DD-r²SCAN + one-dimensional multiphonon theory with HSE06 coupling gives the F-Al pair (F(i)–Al(Si)) in 4H-silicon carbide (at the h site of Si, total magnetic moment 1 μ_B for q = -1 and 0 μ_B for q = -2) (remark: one charge is never the lowest (negative U); the pair isn't bound at some charges; from an extrapolated curve; near or past the s-wave limit, so it only shows fast capture; such values missed their lab check badly, and real capture can be far faster) a direct multiphonon capture cross-section at 300 K (hole capture at charge -2) of 1.6e-13 cm².
r²SCAN + one-dimensional multiphonon theory with HSE06 coupling gives Ta on Hf's site in HfZrO4 (space group Pc) (net spin 1 μB at charge 0 and 2 μB at charge -1) (remark: from an extrapolated curve; such values missed their lab check badly, and real capture can be far faster) a direct multiphonon capture cross-section at 300 K (electron capture at charge 0) of 1.2e-15 cm².